DFT results

| Crystal | Symmetry | Case | Theory | Remark | Result | experiment |
|---|---|---|---|---|---|---|
| Ni2CuAuSe8 | C2/m, No. 12 | - | optPBE-vdW | - | density of states within about 0.4 eV of the Fermi energy 0.481 states/eV per atom | - |
| Pb2KCuS2F2 | P-4m2, No. 115 | - | SevenNet-0 (machine-learned potential) | - | enthalpy of formation -0.99 eV/atom | - |
| Co2Pt2Fe | Imm2 | - | DFT (PBEsol) | - | magnetic moment per atom 1.37 μB per atom | - |
| Cu2Ga4S6IBr | P1 | at 1.5 GPa | hybrid DFT (HSE06) | - | computed Eg 2.30 eV | - |
| BePbSn2As4 | I-4, No. 82 | - | MS-PBEl | - | density of states within about 0.2 eV of the Fermi energy 0.476 states/eV per atom | - |
| NCl | F-43m, No. 216 | - | RPA@r2SCAN | doubtful: it includes the strain energy of another functional's geometry | enthalpy of formation 2.89 eV/atom | - |
| uranic oxide (UO3) | P6/mmm, No. 191 | - | HISS | - | computed Eg 2.35 eV | UO3 (phase not stated): band gap 2.3 eV |
| NiCu4Al2 | R-3m, No. 166 | - | HSEsol | - | mean atomic volume 12.2 Å^3/atom | - |